Simulation summary

Q: What does PET-OMat-S (machine-learned potential) give for NaGaSTe (space group Ima2, orthorhombic) (at 4.5 GPa)?
A: The average volume per atom is 22 Å3/atom.

Q: What does PET-OMat-S (machine-learned potential) give for Nb₄MnRu (space group Pmmn, orthorhombic)?
A: The average volume per atom is 16 Å3/atom.

Q: What does PBEsol give for Sr₃Sb₂O₈ (space group R3̄m, rhombohedral)?
A: The average volume per atom is 16 Å3/atom.

Task: estimate the SOGGA11 result for Ti₂Mn₂Ir₂GaSi (space group C222, orthorhombic) (spins up-up-down).
Answer: average volume per atom 14 Å3/atom